Simulation summary

HSE06 ΔSCF on r2SCAN+rVV10 geometries run on monoclinic HfO2(001) after fluorination, with 7.6 F atoms/nm² in bridge sites, surface Hf atom (bonded to 4 O and 2 F; 1.1 Å below the surface's top heavy atom; one of 4 alike) (remark: its lab check passed, but had no case like this; one of several forms of this termination; the surface is metastable, as it has a lower form; its calibration, in a metal, may not carry over; less sure for a transition metal in a compound) finished: EB(Hf 4f7/2) (E_vac = 0, calibrated to one experimental line) = 22.77 eV